Computed values

## clean Ru(0001), surface Ru atom (bonded to H and 9 Ru; level with the adsorbate-free surface's top heavy atom; one of 4 alike) beside reacted SiH3Cl (split into ClSi (on Ru) and 3 × H (on Ru)), coverage 0.99 per nm²
r2SCAN on r2SCAN+rVV10 geometries results
remark: other products may be lower
Bader atomic charge q(Ru) in the electronic ground state: 0.02 e
net Bader charge of the core-ionized ruthenium atom, core-hole charge included: -0.26 e

## amorphous SiO2 with 4.1 OH per 100 Å² of surface, reaction [CHO2]* + Ru(tmm)(CO)3 → [CHO2]Ru(tmm)(CO)2* + CO (Ru(tmm)(CO)3 = tricarbonyl(trimethylenemethane)ruthenium) at a full inhibitor layer of HCOOH (bound by HCOOH + OH* → CHO2* + H2O; 4.1 per nm²), less one molecule per cell,, 1.45 nm² cell
HSE06-D3(BJ)//r2SCAN+rVV10 results
remark: not checked against measurements; one patch of a glass that a learned potential made; the slab has a lower form
reaction energy from the separated reactants to the adsorbed products: 0.65 eV
reaction energy to the fully separated products, referenced to the separated reactants: 0.82 eV

## amorphous In-Ga-Zn oxide (In:Ga:Zn = 1:2:1), O atom (bonded to 1 In, 1 Ga and 1 Zn; 3.16 Å from the defect) at interstitial H (charge -1; as a hydroxyl; nearest metals Ga at 2.5 Å, Ga at 2.6 Å, Zn at 2.6 Å, In at 2.8 Å and Ga at 2.8 Å)
LAK on r2SCAN geometries results
remark: such values missed their lab check; a learned potential made the glass; it may ionize in a larger cell; metals trap two of the electrons, and in HSE06 such forms are almost never as stable as charge +1; the sign means little, as η is near 1
electric quadrupole coupling constant C_Q of the O-17 nucleus: -3.91 MHz

## fluorinated beta-Ga2O3(010), 11.6 F/nm², ligand transfer F* + AlCl(CH3)2 → Cl* + AlF(CH3)2, which hands Cl to a top Ga atom (originally bonded to 3 F and 2 O; already with 2 Cl in place of as many F), 1.37 nm² cell
HSE06-D3(BJ)//r2SCAN+rVV10 results
remark: r2SCAN+rVV10 missed its lab check on barriers; a higher saddle may lie on the way; other bonds change too; the surface is metastable, as it has a lower form
reverse barrier from the adsorbed products: 0.36 eV

## Si2Cl6 adsorbed on the Si-terminated CoSi2(111) surface
optB88-vdW//rev-vdW-DF2 results
remark: the same calculation in rev-vdW-DF2 missed its lab check
binding energy to the surface (negative if bound): -0.65 eV
formation energy referenced to gas-phase HCl, SiH4 and H2: -5.56 eV

## gaseous SnH3(SH), name: trihydrido(sulfanyl)tin
ωB97M-V//ωB97X-D3(BJ) results
Sn 5p character of the added electron's orbital in the geometry-optimised anion: 39 %
S 3p character of the added electron's orbital in the geometry-optimised anion: 26 %
Sn 5s character of the added electron's orbital in the geometry-optimised anion: 17 %
H 1s character of the added electron's orbital in the geometry-optimised anion: 14 %
RMS radius of the excess-electron orbital in the relaxed anion: 2.4 Å

## gas-phase dissociative electron attachment e⁻ + ZrCl3(SMe) → ZrCl2(SMe) + Cl⁻
PBE0-D3(BJ)//ωB97X-D3(BJ) results
remark: not checked against measurements
0 K thermochemical threshold energy: 1.44 eV

## freestanding ZrO2 membrane with (111) faces and 5 cation layers, derived from the polar oIII polymorph (Pca2_1), polar axis c, at -3% biaxial strain, bare, faces named by its polarization as cut
r2SCAN+rVV10 results
remark: not checked against measurements
xx component of the bulk stress tensor at equal strain (x along the 6.96 Å in-plane cell vector, positive for tension): -12.32 GPa
in-plane normal stress of the equally strained bulk transverse to the 6.96 Å lattice vector (positive in tension): -14.20 GPa
unsigned in-plane shear stress of the strain-matched bulk in the direction of the 6.96 Å cell edge: 1.09 GPa

## HfO2 (hafnium oxide) in Pca21, Mn diffusing interstitially, path: the lowest for long-range travel along one line, charge 0
HSE06 results
remark: a change of spin could lower the barrier; a rival form or path lies close; the supercell may bias an open shell's anisotropy; not checked against measurements
lowest eigenvalue of the saddle-point elastic dipole tensor relative to the orientation-averaged ground state (positive for lattice expansion): -2.2 eV
intermediate principal value of the saddle-point elastic dipole tensor relative to the orientation-averaged ground state (positive = expansive): 10.2 eV
largest principal value of the saddle-point elastic dipole tensor relative to the orientationally averaged ground-state dipole tensor (positive for lattice expansion): 19.9 eV

## gaseous BFCl2, name: dichlorofluoroborane
r2SCAN-D4//ωB97X-D3(BJ) results
remark: this method's mean absolute error is over its lab check's limit
vertical ionization potential: 11.66 eV

## carbon–sulfur neutral-atom pair in isolation, lowest electronic state found, relative to the separate atoms
scalar-relativistic ωB97M-V results
remark: not checked against measurements
interatomic potential at 0.35 Å: 703.1 eV
interatomic potential at 0.4 Å: 499.1 eV
interatomic potential at 0.45 Å: 364.1 eV
interatomic potential at 0.5 Å: 272.8 eV
interatomic potential at 0.6 Å: 164.6 eV
interatomic potential at 0.7 Å: 105.8 eV

## amorphous InGaZnO4, Zn atom (bonded to 4 O; 3.52 Å from the defect) at an O vacancy holding one H (charge -1; as H on metal; the missing O was bonded to 2 Ga and 2 Zn; nearest metals Zn at 2.0 Å, Ga at 2.0 Å, Zn at 2.0 Å, Ga at 2.4 Å and Zn at 3.3 Å)
r2SCAN results
remark: not checked against measurements; a learned potential made the glass; metals trap two of the electrons, and in HSE06 such forms are almost never as stable as charge +1; without the cell's charged background, about 0.2 eV higher per unit of positive charge; with the core hole its sign may differ
initial-state Zn 1s binding energy relative to the average for zinc in the defect-free film: -0.02 eV
initial-state ΔBE(Zn 1s) vs. the same atom without the defect: -0.03 eV

## SiGe (F-43m) with Tl on 6.25% of the Si sites (1.5×10²¹ cm⁻³), ordered alloy, periodic array of neutral dopants, at the undoped r2SCAN lattice, no spin-orbit coupling
LAK on r2SCAN geometries results
remark: not checked against measurements
unfolded spectral weight at the Fermi level: 58 %
thallium admixture in the band at the Fermi energy: 12 %
band weight on replaced host atom (undoped, at FS): 2.6 %

## amorphous In-Ga oxide (In:Ga = 1:1), O atom (bonded to 2 In and 1 Ga; 2.77 Å from the defect) at interstitial H (charge -1; as a hydroxyl; nearest metals In at 2.6 Å, In at 2.7 Å, Ga at 2.8 Å, In at 2.8 Å and In at 3.0 Å)
LAK on r2SCAN geometries results
remark: such values missed their lab check; a learned potential made the glass; the structure isn't a minimum in HSE06; metals trap two of the electrons, and in HSE06 such forms are almost never as stable as charge +1; includes a lasting rearrangement of the glass
electric quadrupole coupling constant C_Q of the O-17 nucleus: 4.86 MHz

## Cu2O(100) with 5.6 bridging OH per nm² (a model of copper's native oxide), MoF6 adsorbed, 1.43 nm² cell
rev-vdW-DF2//r2SCAN+rVV10 results
remark: not checked against measurements; a structure isn't fully relaxed; an electron probably moves on adsorption; the adsorbed molecule is an ion
molecular ΔE_ads (negative for binding): -1.12 eV

## a free-standing (11-20) film of 10 cation layers cut from wurtzite (P63mc) AlN, at -2% biaxial strain, bare
r2SCAN+rVV10 results
remark: this method missed its lab check
percent change in the distance between cation planes 1 and 2 with respect to the bulk (counting inward from each surface and averaging the two): -13.1 %
percent change in the distance between cation planes 2 and 3 with respect to the bulk (counting inward from each surface and averaging the two): 3.4 %
percent change in the distance between cation planes 3 and 4 with respect to the bulk (counting inward from each surface and averaging the two): -0.9 %
percent change in the distance between cation planes 4 and 5 with respect to the bulk (counting inward from each surface and averaging the two): 0.4 %
percent change in the distance between cation planes 5 and 6 with respect to the bulk (counting inward from each surface and averaging the two): -0.2 %